DFT results

CaFe3Ti4O12 (Im-3), gap: HSE06, wavelength: 589, thickness: 500; r²SCAN+U with independent particles and HSE06's gap, at long wavelengths; n(0) (IPA): 2.43; long-wavelength birefringence in the independent-particle approximation: 0.000